Computed values

c-Ge (Fd-3m) at a substitutional Sn doping level of 3.4×10²⁰ cm⁻³ (atomic fraction 0.781%), neutral dopants in a periodic supercell, undoped r2SCAN lattice parameters, without SOC, CBM taken at L / LAK on r2SCAN geometries (remark: not checked against measurements) / shift on doping of the lowest level into which the conduction band edge splits -0.001 eV / spectral weight of the lowest level into which the conduction band edge splits 89 % / shift on doping of the second-lowest level into which the conduction band edge splits 0.076 eV / spectral weight of the second-lowest level into which the conduction band edge splits 10 %